Calculated properties

CHCHCHCCHCH* → CHCHCCHCHC* + H* on Rh(100)
functional: RPBE//rev-vdW-DF2
remark: not checked against measurements
reaction energy for separately adsorbed reactants and products: -0.09 eV

the aqueous cleavage of the Si-O bond of Si(OH)3-OSi(OH)3 (a cluster model of SiO2) by HF, 6 further explicit waters, etchant at 1 mol/L, associative path
functional: r2SCAN-D4/SMD//B3LYP-D4
remark: this method missed its lab check; the change with temperature is unreliable
log10 of the reaction rate per bond in 1/s from the Eyring equation at 80 °C with 1 M etchant: 6.1